Computed values

We ran r2SCAN+D3(BJ) on the (010) surface of Cs2K2OsO4 (C2/m, monoclinic) (9.6 Å thick film) and found that its electron affinity is 2.0 eV.
When the (001) surface of scheelite-type BaMoO4 (9.5 Å thick film) is calculated with HSE06 hybrid DFT, the electron affinity is 2.4 eV.
We ran r2SCAN meta-GGA on a (001) thin film of CaPtH4 (thickness ≈ 10 Å, indices referred to the ordered cell, F substituted for the outermost H) and found that its electron affinity is 3.0 eV.
When the (010) surface of MgSbSe2I (C2/m, monoclinic) (6.1 Å thick film) is calculated with HSE06 hybrid DFT, the electron affinity is 4.4 eV.